Calculated properties

r2SCAN+rVV10 run on HF on the 2×1 reconstructed Si(100) surface terminated by one H per dimer atom, molecular adsorbate, areal density 0.85 nm⁻² finished: surface distortion energy = 0.01 eV, energy cost of distorting the adsorbate from its free geometry to its adsorbed geometry = 0.00 eV, interaction energy (E_int) of the distorted fragments, adsorbate and surface = -0.24 eV, E_ads,nl (nonlocal dispersion part of the adsorption energy) = -0.08 eV, zero-point energy change upon adsorption (ΔZPE) = 0.04 eV, maximum harmonic frequency of the adsorbate = 3825 cm^-1
r2SCAN+rVV10 run on octafluorocyclobutane adsorbed on amorphous SiO2 with 4.1 Si-CH3 per nm², coverage 0.69 per nm², intact (remark: one small patch, and a learned potential made the glass) finished: surface distortion energy = 0.01 eV, energy cost of distorting the adsorbate from its free geometry to its adsorbed geometry = 0.00 eV, interaction energy (E_int) of the distorted fragments, adsorbate and surface = -0.41 eV, E_ads,nl (nonlocal dispersion part of the adsorption energy) = -0.29 eV
r2SCAN+rVV10 run on SiMe2Cl2 adsorbed on amorphous HfO2 with 6.7 OH per nm², molecular adsorbate, areal density 0.84 nm⁻² (remark: one small patch, and a learned potential made the glass; at best metastable, as a reacted form is lower in r2SCAN+rVV10; a bond of the surface opens) finished: surface distortion energy = 1.80 eV, energy cost of distorting the adsorbate from its free geometry to its adsorbed geometry = 2.90 eV, interaction energy (E_int) of the distorted fragments, adsorbate and surface = -5.69 eV, E_ads,nl (nonlocal dispersion part of the adsorption energy) = -0.52 eV
r2SCAN+rVV10 run on C2H6 on O-terminated TiN(111), with a full O layer occupying the next N layer's sites, molecular adsorbate, areal density 1.08 nm⁻² (remark: an idealized termination) finished: surface distortion energy = 0.00 eV, energy cost of distorting the adsorbate from its free geometry to its adsorbed geometry = 0.00 eV, interaction energy (E_int) of the distorted fragments, adsorbate and surface = -0.21 eV, E_ads,nl (nonlocal dispersion part of the adsorption energy) = -0.17 eV
r2SCAN+rVV10 run on CH3F/fluorinated α-Al2O3(0001) (15.3 bridging F nm⁻²), molecular adsorbate, areal density 0.73 nm⁻² finished: surface distortion energy = 0.01 eV, energy cost of distorting the adsorbate from its free geometry to its adsorbed geometry = 0.00 eV, interaction energy (E_int) of the distorted fragments, adsorbate and surface = -0.22 eV, E_ads,nl (nonlocal dispersion part of the adsorption energy) = -0.11 eV, zero-point energy change upon adsorption (ΔZPE) = 0.03 eV, maximum harmonic frequency of the adsorbate = 3120 cm^-1
r2SCAN+rVV10 run on SiH3 on Ru(0001) bearing a (2×2) quarter layer of O at hcp sites, molecular adsorbate, areal density 0.99 nm⁻² (remark: at best metastable, as a reacted form is lower in r2SCAN+rVV10) finished: surface distortion energy = 0.22 eV, energy cost of distorting the adsorbate from its free geometry to its adsorbed geometry = 0.47 eV, interaction energy (E_int) of the distorted fragments, adsorbate and surface = -3.93 eV, E_ads,nl (nonlocal dispersion part of the adsorption energy) = -0.30 eV, zero-point energy change upon adsorption (ΔZPE) = 0.09 eV, maximum harmonic frequency of the adsorbate = 2190 cm^-1